DFT results

isolated neutral Sr–Re diatomic system, unrestricted formalism, lowest electronic state obtained by scalar-relativistic r2SCAN => twice the total spin projection (2S_z) at 1.4 Å 1, twice the total spin projection (2S_z) at 1.5 Å 1, twice the total spin projection (2S_z) at 1.6 Å 1, twice the total spin projection (2S_z) at 1.8 Å 1, twice the total spin projection (2S_z) at 2 Å 3, twice the total spin projection (2S_z) at 2.2 Å 3
tetragonal P42/nmc HfO2 co-doped with Al on 12.5% of cation sites and F on 6.25% of anion sites, zero pressure, one Hf28Al4O60F4 SQS by LDA (remark: not checked against measurements; the tetragonal cell is distorted, and is tetragonal only on average; the cell is held, and may deform if free) => average high-frequency dielectric constant ε∞ 4.84
N(CH3)2 on CsCl-type RuSi(110) with mixed Ru/Si termination, in-plane cell area 0.97 nm² by r2SCAN+rVV10//rev-vdW-DF2 (remark: not checked against measurements; at best metastable in rev-vdW-DF2; a forced packing, past saturation) => average formation energy per adsorbate at a coverage of 8.2 nm⁻², relative to gas-phase CH4, NH3 and H2 4.46 eV
Hg2Cd intermetallic (I4/mmm), r2SCAN lattice parameters and atomic positions by LAK + Boltzmann transport with a constant mean free path (remark: the same calculation in r2SCAN missed its lab check; the lattice has imaginary phonons at 295 K in one or more functionals; the mean Hall coefficient's sign depends on the scattering that is assumed) => ordinary low-field Hall coefficient RH for B ∥ a at 295 K (negative for electrons) 0.566 ×10⁻¹⁰ m³/C, ordinary Hall resistivity per unit field ρH/B at 295 K for weak B along c (negative for electron-like conduction) 0.429 ×10⁻¹⁰ m³/C, ordinary RH at 295 K (low-field limit, directional average, negative if electron-like) 0.520 ×10⁻¹⁰ m³/C
the gas-phase dissociative ionization e⁻ + MoMe(CO)2 → Mo(CO)2 + CH3⁺ + 2 e⁻ by ωB97M-V//ωB97X-D3(BJ) (remark: not checked against measurements; a ground state's spin is unsure) => thermodynamic threshold (T = 0 K) 12.32 eV
hydrogenated amorphous silicon carbonitride (SiCN:H) with 39% H (modelled as Si36N22C28H54), one NH3 molecule by rev-vdW-DF2 on r2SCAN+rVV10 geometries (remark: not checked against measurements; the glass is a bond-switching model; in some cells a lower path may be missing) => overall permeation barrier along the optimal minimum-energy path (MEP) through the glass, referenced to the isolated gas species (5-cell median) 0.30 eV, diffusion energy barrier ΔE_diff (top of the easiest pathway through the glass, with the lowest-energy site as zero), median value for 5 cells 0.98 eV
Hf5Rh2In4 intermetallic (Pbam), r2SCAN cell and atomic positions, with b > a > c by LAK + Boltzmann transport with a constant relaxation time (remark: the same calculation in r2SCAN missed its lab check on Hall coefficients for a constant mean free path; the mean Hall coefficient's sign depends on the scattering that is assumed; may not be converged; so anisotropic that a polycrystal's value can lie far from the mean) => ordinary low-field Hall coefficient RH for B ∥ a at 295 K (negative for electrons) -0.393 ×10⁻¹⁰ m³/C, normal Hall coefficient at 295 K (low field along b, negative for n-type conduction) -1.02 ×10⁻¹⁰ m³/C, ordinary Hall resistivity per unit field ρH/B at 295 K for weak B along c (negative for electron-like conduction) 5.38 ×10⁻¹⁰ m³/C, ordinary RH at 295 K (low-field limit, directional average, negative if electron-like) 1.32 ×10⁻¹⁰ m³/C
Ir(111), with a quarter layer of O in fcc hollows (2×2), surface Ir atom (bonded to O and 9 Ir, and to I of the adsorbate; 1.1 Å below the adsorbate-free surface's top heavy atom; one of 3 alike) beside intact adsorbed HfI4, coverage 0.98 per nm² by r2SCAN ΔSCF on r2SCAN+rVV10 geometries (remark: its lab check passed, but had no case like this; partly dissociated, with a bond stretched by over 18%; at best metastable, as a reacted form is lower; a bond of the surface opens) => binding energy of the Ir 4f7/2 photoemission line (zero at the Fermi level, calibrated using one measured line) 60.68 eV, Ir 4f7/2 core-level shift with respect to the substrate line -0.13 eV, Ir 4f7/2 core-level shift excluding final-state screening, relative to the same line of the substrate -0.13 eV, final-state term of ΔEB(Ir 4f7/2) relative to the substrate peak 0.00 eV
gaseous GaMe2(CH2SiMe3), name: dimethyl(trimethylsilylmethyl)gallium by ωB97M-V//ωB97X-D3(BJ) (remark: the ion is at best metastable) => contribution of gallium 4p atomic orbitals to the molecular orbital holding the excess electron in the relaxed anion 59 %, contribution of gallium 4s atomic orbitals to the molecular orbital holding the excess electron in the relaxed anion 14 %, contribution of carbon 2p atomic orbitals to the molecular orbital holding the excess electron in the relaxed anion 7 %, contribution of hydrogen 1s atomic orbitals to the molecular orbital holding the excess electron in the relaxed anion 7 %, added-electron orbital character not attributable to occupied free-atom shells (geometry-optimized anion) 8 %, RMS radius of the excess-electron orbital in the relaxed anion 2.4 angstrom
Sn in place of one Mo atom in the top plane of the Mo(100) surface by BEEF-vdW on rescaled rev-vdW-DF2 geometries (remark: the same calculation in rev-vdW-DF2 missed its lab check on pure metals) => substitutional energy of Sn at the Mo site (reference states: crystalline α-Sn and Mo) -1.88 eV, segregation energy E_seg with respect to the same type of site at a depth of 4.6 Å (negative if this site is favoured) -2.96 eV
amorphous SiO2 with 4.1 OH per nm², reaction [C4H11O2Si]* + Ru(tmm)(CO)3 → [C4H11O2Si]Ru(tmm)(CO)2* + CO (Ru(tmm)(CO)3 = tricarbonyl(trimethylenemethane)ruthenium) at a full inhibitor layer of butyltrihydroxysilane (bound by Si(nBu)(OH)3 + H* → SiC4H11O2* + H2O; 2.8 per nm²), less one molecule per cell,, 1.45 nm² cell by rev-vdW-DF2//r2SCAN+rVV10 (remark: not checked against measurements; one patch of a glass that a learned potential made; the slab has a lower form) => reaction energy from the separated reactants to the adsorbed products 0.88 eV, ΔE_rxn (separated reactants → separated products) 1.02 eV
reaction Zn(N(CH3)2)(C2H5)* → Zn(N(CH3)2)* + C2H5* on W(110) by harmonic transition-state theory on RPBE//rev-vdW-DF2 => log10 kf(200 °C) in s⁻¹ 3.8, log10 kf(300 °C) in s⁻¹ 5.1, log10 kf(400 °C) in s⁻¹ 6.0, log10 of the reverse reaction rate per site in s⁻¹ at unit coverages and 300 °C 3.1, log₁₀ of the surface reaction probability per collision from the gas phase at 300 °C -1.2